Q: What does r2SCAN meta-GGA give for TaGe (No. 65)?
A: The calculated band gap is 0.0 eV.

Q: What does DFT (PBEsol) give for Ga₄As₃N (No. 215)?
A: The calculated band gap is 0.0 eV.

Task: estimate the GAM result for hexagonal gallium(III) nitride (+2% biaxial strain in the (10-10) plane).
Answer: calculated band gap 1.4 eV
Experimentally, unstrained GaN (wurtzite, P63mc) has a band gap of 3.39 eV (298 K).

Q: What does HISS give for zincblende zinc sulphide (No. 216)?
A: The calculated band gap is 3.9 eV.
In experiments on it, the band gap is 3.6 eV (sphalerite).

Q: What does TM give for Al₂In₂PAsSb₂ (No. 8)?
A: The calculated band gap is 0.0 eV.

Task: estimate the r²SCAN+SOC result for ZnPt₂In (No. 25) (+1% biaxial strain in the (010) plane, other dimensions held).
Answer: calculated band gap 0.0 eV

Q: What does HSE06 hybrid DFT give for MnNiCu₂ (No. 139) (on the lattice of MnPtCu2)?
A: The calculated band gap is 0.0 eV.

Q: What does optB88-vdW give for RbBaSb (No. 129)?
A: The calculated band gap is 0.9 eV.

Task: estimate the vdW-DF2 result for NaPt₂S₃ (No. 166) (on the lattice of NaPt2Se3).
Answer: calculated band gap 0.8 eV

Task: estimate the HSE06 hybrid DFT result for CdMg₄SeTe₄ (No. 139) (at 4 GPa).
Answer: calculated band gap 0.8 eV

Q: What does mBEEF give for AcZn₂VN₄ (No. 121) (+2% uniaxial strain along [001])?
A: The calculated band gap is 1.4 eV.

Q: What does r2SCAN meta-GGA give for Ca₂Bi₃ (No. 12)?
A: The calculated band gap is 0.0 eV.

Q: What does HSE06+D3(BJ) give for AlAsSiS (P3m1) (on the lattice of AlPSiS)?
A: The calculated band gap is 1.2 eV.

Q: What does GAM give for TaNbAs₄ (No. 8) (+3% uniaxial strain along [001])?
A: The calculated band gap is 0.0 eV.

Q: What does DD-r²SCANH give for Zn2SSe (P3m1)?
A: The calculated band gap is 3.0 eV.

Task: estimate the DD-PBE0 result for CsKCd2OSe2 (Cm).
Answer: calculated band gap 2.9 eV